transition-state theory with Eckart tunneling on CCSD(T)//ωB97X-D3(BJ) predicts that the reaction of Al(CH3)2Cl with HI to form Al(CH3)ClI and CH4 in the gas phase (remark: the same calculation in ωB97M-V missed its lab check on rates; its basis overbinds saddles with such heavy atoms, so the barrier is probably too low) has a log₁₀ of the second-order rate constant (cm³ molecule⁻¹ s⁻¹) in the infinite-pressure limit at 100 °C of -16.1, a log₁₀ of the second-order rate constant (cm³ molecule⁻¹ s⁻¹) in the infinite-pressure limit at 200 °C of -15.5, a log₁₀ of the second-order rate constant (cm³ molecule⁻¹ s⁻¹) in the infinite-pressure limit at 300 °C of -15.1 and a log₁₀ of the second-order rate constant (cm³ molecule⁻¹ s⁻¹) in the infinite-pressure limit at 400 °C of -14.7.